Computed values

1. additional S atom in a-Ti42Si8N50, in one cell, at the most stable site, with nearby atoms Ti 2.35, Ti 2.40, Ti 2.46, Ti 2.48, Si 2.61 Å away, without zero-point energy: RPBE on rescaled r2SCAN geometries (remark: not checked against measurements; the glass itself settled at a site, which makes this unsure; a most stable site has a host atom moved to another place, and a lower one may have been missed; a learned potential made the glass) solution energy Es per dissolved atom at the energetically preferred site, from S2 gas (spin S = 1) -1.97 eV
2. pristine Mo(110), band of the antisymmetric Mo-N stretch of NH2 bonded to two Mo (one mode per cell) at the reacting site before the step NH2* → NH* + H* (earlier: NH2 is adsorbed alone), 1.1 nm² surface cell: r2SCAN+rVV10 (remark: such values missed their lab check in r2SCAN+rVV10) harmonic vibrational frequency 336 1/cm, harmonic wavenumber with deuterium substituted for hydrogen 312 1/cm
3. a bilayer of α-In2Se3-type Al2Se3 (fourfold side down) on α-In2Se3-type Al2Se3 (fourfold side up) in AcBbA CbBaC stacking, sites lettered from the bottom, anions in capitals: r2SCAN+rVV10 (remark: not checked against measurements) energy relative to AcBbA BaAcB stacking -0.69 meV per unit cell, d_int (distance between the layers' facing atomic planes) 3.360 Å, interlayer shear mode of rigid layers 13.0 1/cm, rigid-layer breathing mode frequency 24.8 1/cm
4. β-ZrF4(100), ligand transfer F* + SiCl4 → Cl* + SiFCl3, which hands Cl to a top Zr atom (originally bonded to 6 F; already with 2 Cl in place of as many F), 1.54 nm² cell: transition-state theory on rev-vdW-DF2//r2SCAN+rVV10 (remark: r2SCAN+rVV10 missed its lab check on barriers) lg(r/s⁻¹) per free surface site at 150 °C, starting from the gas at a pressure of 1 Torr -13.4, lg(r/s⁻¹) per free surface site at 250 °C, starting from the gas at a pressure of 1 Torr -10.7, lg(r/s⁻¹) per free surface site at 350 °C, starting from the gas at a pressure of 1 Torr -8.8, common logarithm of the elementary-step rate constant in s⁻¹ at 150 °C, referenced to the adsorbed state -6.2, common logarithm of the elementary-step rate constant in s⁻¹ at 250 °C, referenced to the adsorbed state -2.7, common logarithm of the elementary-step rate constant in s⁻¹ at 350 °C, referenced to the adsorbed state -0.4
5. In-Ga-Zn oxide (amorphous, 4:1:1 metal atomic ratio), O atom (bonded to 2 In, 1 Ga and 1 Zn; to 2 In and 1 Zn without the defect; 2.61 Å from the defect) at interstitial H (charge -1; as H on metal; nearest metals Zn at 1.7 Å, In at 1.8 Å, Ga at 2.8 Å, In at 3.3 Å and In at 3.4 Å): r2SCAN meta-GGA (remark: such values missed their lab check; a learned potential made the glass; usually not the lowest form at this charge) ¹⁷O quadrupole coupling constant (C_Q) 1.13 MHz, asymmetry ηQ of the quadrupole coupling tensor 0.78
6. SiO2(101) (α-cristobalite, 4.9 single silanols/nm²), band of the O-H stretch of weakly hydrogen-bonded OH bonded to Si (one mode per cell) at the reacting site after the step O-H* + SiMe3(NEt2) → O-SiMe2(NEt2)* + CH4, 1.6 nm² surface cell: r2SCAN+rVV10 (remark: such values missed their lab check in r2SCAN+rVV10; the product may have lower forms) harmonic vibrational frequency 3712 1/cm, harmonic wavenumber with deuterium substituted for hydrogen 2703 1/cm
7. In-Ga-Zn oxide (amorphous, 1:2:1 metal atomic ratio), Zn atom (neighbours O at 1.93, 2.05 and 2.31 Å; H at 1.60 Å; nearest metal Ga at 2.83 Å; 1.6 Å from the defect) at interstitial H (charge -1; as H on metal; nearest metals Zn at 1.6 Å, Zn at 1.8 Å, Zn at 2.9 Å, In at 3.3 Å and Ga at 3.5 Å): r2SCAN meta-GGA (remark: not checked against measurements; a learned potential made the glass; usually not the lowest form at this charge; includes a lasting rearrangement of the glass; without the cell's charged background, about 0.2 eV higher per unit of positive charge; with the core hole its sign may differ) initial-state ΔBE(Zn 1s) vs. the Zn mean in the defect-free film 0.62 eV, initial-state chemical shift of the Zn 1s XPS binding energy from the same atom's defect-free value 0.21 eV
8. pristine monoclinic HfO2(001), C atom (bonded to 2 H, C and Al, and to Hf of the surface) of intact adsorbed AlEt3, surface coverage 0.95 nm⁻²: r2SCAN on r2SCAN+rVV10 geometries (remark: the surface is metastable, as it has a lower form; at best metastable, as a reacted form is lower) ground-state partial charge on C from Bader analysis -0.73 e, net Bader charge of the core-ionized carbon atom, core-hole charge included -1.37 e, adsorbate Bader electron gain in the core-hole state (overstates charge transfer) 0.21